Calculated properties

HgCd₄STe₄ (space group R3m, #160), (0001) biaxial strain, ε = -0.8% / GGA-PBEsol (remark: without LO-TO splitting) / highest Γ-point phonon frequency 264 cm⁻¹
Mn2OsSi (space group Pmmm), on the lattice of Mn2FeSi / PET-OMat-S (machine-learned potential) (remark: without LO-TO splitting) / highest Γ-point phonon frequency 454 cm⁻¹
TaNbAsP (space group Pc), +0.5% biaxial strain in the (010) plane / SevenNet-l3i5 (machine-learned potential) (remark: without LO-TO splitting) / highest Γ-point phonon frequency 349 cm⁻¹
LaZrAu₂Ge₂ (space group P-3m1, #164) / GGA-PBEsol (remark: without LO-TO splitting) / highest Γ-point phonon frequency 202 cm⁻¹
NbMoSSe₃ (space group P3m1, #156) / HSE06+D3(BJ) (remark: without LO-TO splitting) / highest Γ-point phonon frequency 449 cm⁻¹
CdAgPO₄ (space group I-4, #82) / r2SCAN+D3(BJ) (remark: without LO-TO splitting) / highest Γ-point phonon frequency 1013 cm⁻¹
CaNi₄O₈ (space group R-3m, #166), -1.5% strain along [0001], no Poisson relaxation / GGA-PBEsol (remark: without LO-TO splitting) / highest Γ-point phonon frequency 608 cm⁻¹
Ag₂MgGeS₂Te₂ (space group Fmm2, #42) / PET-OMat-S (machine-learned potential) (remark: without LO-TO splitting) / highest Γ-point phonon frequency 297 cm⁻¹
Pd2InF8 (space group C2/m) / r2SCAN+rVV10 (remark: without LO-TO splitting) / highest Γ-point phonon frequency 606 cm⁻¹
SrPtP₂ (space group P2/m, #10) / r2SCAN meta-GGA (remark: without LO-TO splitting) / highest Γ-point phonon frequency 398 cm⁻¹
Ta₂Se (space group P4/nmm, #129), +0.8% axial strain in the [100] direction / r2SCAN+D3(BJ) (remark: without LO-TO splitting) / highest Γ-point phonon frequency 220 cm⁻¹
BaHfSb₂ (space group R-3m, #166) / SevenNet-0 (machine-learned potential) (remark: without LO-TO splitting) / highest Γ-point phonon frequency 126 cm⁻¹
PtBiTe (space group Pmn2₁, #31), +2.4% strain along [001], no Poisson relaxation / r2SCAN meta-GGA (remark: without LO-TO splitting) / highest Γ-point phonon frequency 147 cm⁻¹
K2PdS2 (space group Immm) / GGA-PBEsol (remark: without LO-TO splitting) / highest Γ-point phonon frequency 323 cm⁻¹
ZrV₃CN₃ (space group Amm2, #38) / GGA-PBEsol (remark: without LO-TO splitting) / highest Γ-point phonon frequency 742 cm⁻¹
Ga₄Te₂SeS (space group R3m, #160) / PET-MAD-S 1.6+D3(BJ) (machine-learned potential) (remark: without LO-TO splitting) / highest Γ-point phonon frequency 310 cm⁻¹